Simulation summary

amorphous InGaZnO_x (In/Ga/Zn molar ratio 3/1/1), In atom (bonded to 6 O at 2.12 to 2.35 Å), defect-free quenched configuration #2 | LAK on r2SCAN geometries (remark: such values missed their lab check, which had only other elements; a learned potential made the glass) | ¹¹⁵In NMR quadrupolar coupling parameter C_Q 162 MHz
beta-silicon nitride (P6$_{3}$/m, no. 176), carbon–oxygen defect pair ($\mathrm{C_{Si}}$–$\mathrm{O_{i}}$), charge -1, spin 1/2, about C1 symmetry, nucleus: O with 1 C at 1.22 Å, part of the defect, 4.3 Å from the atom with the most spin | HSE06 (remark: this charge is never the stable one) | isotropic ¹⁷O hyperfine constant A$_{iso}$ 0.07 MHz | anisotropic ¹⁷O hyperfine coupling constant b (A∥ = a + 2b) -0.12 MHz | nuclear quadrupole coupling constant of ¹⁷O 9.11 MHz | η$_{EFG}$ 0.24 | local spin population from Voronoi analysis 0.000 electrons